substitutional C on an O site with added H near the amorphous HfO2/amorphous InGaZnO4 interface, 0.9 Å into the a-InGaZnO4 from interface 1 | HSE06 hybrid DFT (remark: one site in one model; this method missed its lab check) | isotropic C-13 hyperfine coupling of the atom with the largest spin density, charge state +2 48.3 MHz
interstitial Pt in fluorinated silica glass (SiOF) containing 7% F, q = 0, mean over supercells | PBEsol on r2SCAN geometries (remark: not checked against measurements; the glass is a bond-switching model) | barrier for 10 Å migration out of its deepest site 1.39 eV
NbC (Fm-3m, No. 225), osmium diffusing by the vacancy mechanism, on the Nb sublattice, in a pair with one Nb vacancy | PBEsol on r2SCAN geometries (remark: not checked against measurements; the ideal crystal is unstable in this method; activation energies built on it missed their lab check) | 3D migration barrier 4.57 eV | maximum saddle-point energy of the dopant-moving jumps, with the lowest dopant–vacancy pair as zero 3.15 eV
SiH3* on Ru(0001) bearing 3.1 pre-adsorbed N,N′-dimethylacetamidinate (Me-amd) ligands per nm², 1.59 nm² cell, Me-amd: N,N'-dimethylacetamidinate | rev-vdW-DF2 (remark: this method missed its lab check on clean surfaces; the clean surface's cell may differ in width) | change in adsorption energy relative to the clean surface (positive = weaker binding) 0.60 eV
bare GaN(11-20) surface, neutral Y atom on Ga's site, 1.14 nm² simulation cell | RPBE//r2SCAN+rVV10 (remark: r2SCAN+rVV10 missed its lab check) | surface segregation energy from the fifth atomic layer (negative if favorable) -1.68 eV | subsurface segregation energy from the fifth to the second atomic plane (negative if favourable) -0.25 eV | E_seg (atomic layer 5 → 3, negative if favorable) -0.14 eV | segregation energy from layer 5 to layer 4, negative if favorable 0.03 eV
Mo substituting for Si at the (114)[1-10] symmetric tilt grain boundary in C11b WSi2, substituting for Si 0.2 Å from the boundary plane, one solute atom per 0.82 nm² | r2SCAN meta-GGA (remark: not checked against measurements) | solute segregation energy, referenced to a substitutional site in bulk WSi2 (negative values favour segregation) -3.20 eV
ZnInGaO4 (R3m, No. 160), cerium substituting for zinc (Ce_Zn), modeled as ordered, q = +2 defects at 1E20/cm³, no phonon scattering by electrons or holes | r2SCAN + T-matrix and Boltzmann transport (remark: this method missed its lab check on dopants that give free carriers; the defect's scattering is probably a little low; the real, disordered material conducts heat much less well) | avg. phonon-defect relaxation rate 1/τ_def (f = 0.5 THz) 0.30 ns⁻¹ | avg. phonon-defect relaxation rate 1/τ_def (f = 1 THz) 8.1 ns⁻¹ | avg. phonon-defect relaxation rate 1/τ_def (f = 1.5 THz) 160 ns⁻¹ | avg. phonon-defect relaxation rate 1/τ_def (f = 2 THz) 190 ns⁻¹ | avg. phonon-defect relaxation rate 1/τ_def (f = 3 THz) 79 ns⁻¹ | avg. phonon-defect relaxation rate 1/τ_def (f = 4 THz) 67 ns⁻¹
regular Si–O bond in the interfacial region of Si4O5N2 on Si(001), 1.4 Å into the amorphous Si4O5N2 from interface 1, total charge 0, reaction: among the atoms of Si-O + H2, a step that breaks H-H and forms Si-H and O-H | HISS + transition-state theory with a kT/h prefactor (remark: one path at one site in one model; a more direct path may be much lower; not checked against measurements) | log10(k_f/s⁻¹) with zero-point energy correction at 125 °C -24.8 | log10(k_f/s⁻¹) with zero-point energy correction at 400 °C -9.1
Ir atom inserted into amorphous SrTiO3, q = +1, mean over supercells | r2SCAN+rVV10 on r2SCAN geometries (remark: not checked against measurements; a learned potential made the glass) | barrier for 10 Å migration out of its deepest site 3.16 eV
amorphous phase of In-Ga-Zn-O with 3:2:1 cation stoichiometry, O atom (neighbours Ga at 1.85 Å (which has 4 O), Zn at 1.90 Å (4 O), In at 2.17 Å (6 O)), pristine structure from quench run 4, 1 eV line broadening, absolute energy scale set by the measured peak of ZnO | LAK with a full core hole on r2SCAN geometries (remark: such values missed their lab check; a learned potential made the glass) | O K-edge absorption onset at a cross section of 0.25 Mb 531.80 eV | E_centroid (O K-edge XAS, 528–548 eV) 538.58 eV | location of the 1st of 3 maxima in the O K-edge absorption cross-section 533.2 eV | O K-edge photoabsorption peak location (no. 2 of 3) 535.5 eV | hν at O K-edge XAS peak 3 of 3 537.4 eV
amorphous indium zinc oxide with an atomic In:Zn ratio of 1:5, Zn atom (bonded to 4 O; 3.41 Å from the defect) at an O vacancy (charge 0; the missing O was bonded to 1 In and 3 Zn; nearest metals Zn at 1.6 Å, Zn at 2.1 Å, Zn at 2.3 Å, In at 2.6 Å and Zn at 3.3 Å) | HSE06 on r2SCAN geometries (remark: such values missed their lab check; a learned potential made the glass) | C_Q (e²qQ/h) of ⁶⁷Zn 13.1 MHz
3C-SiC (F-43m) containing 3.0×10²¹ cm⁻³ of substitutional Tl_Si (6.25% of the Si sublattice), neutral dopants in a periodic supercell, undoped r2SCAN lattice parameters, without SOC | HSE06 on r2SCAN geometries (remark: not checked against measurements; its carriers are neither clearly free nor bound; the valence band edge is ill-defined) | doping-induced shift of the lowest VBM-derived level -0.599 eV | spectral weight (SW) of the lowest of the levels split from the top of the valence band 35 % | shift caused by doping in the second lowest of the levels split from the top of the valence band 0.442 eV | second-lowest-sublevel spectral weight of the split valence band edge E_v 55 %
lone gold adatom on monolayer WS2 | transition-state theory on HSE06//r2SCAN+rVV10 (remark: the same calculation in r2SCAN+rVV10 missed its lab check on barriers; the prefactor is assumed, and may be tenfold off) | per-path rate constant for hopping in the lowest-barrier direction at 25 °C 2.5e+11 s⁻¹
B1 PbSe, platinum interstitial (Pt_i) | HSE06 hybrid DFT (remark: a lower state may be missing; this method missed its lab check) | only thermodynamically stable charge state 0.00 e
(2×1) Si(100) with one hydrogen atom chemisorbed on each atom of the surface dimers, etch step (*Si)2(*SiH)Si• + Cl2(g) → (*Si)2(*SiH)SiCl + Cl(g) (the dangling bond taking Cl from Cl2), lateral cell size: 1.18 nm² | r2SCAN+rVV10 (remark: its k-points omit Γ, so the gap may be too wide) | slab valence band maximum (VBM) including surface states, relative to vacuum, before reaction -5.11 eV | vacuum-aligned LUMO level of the starting slab -3.98 eV
adsorbate-free Mo(110), surface Mo atom (bonded to 10 Mo, and to O of the adsorbate; 0.1 Å above the adsorbate-free surface's top heavy atom; one of 2 alike) beside intact adsorbed Cr(CO)6, adsorption density 0.89 nm⁻² | r2SCAN+rVV10 | shortest Mo–Mo bond 2.65 Å | d_max(Mo–Mo) 3.25 Å | surface–adsorbate Mo–O bond length 2.27 Å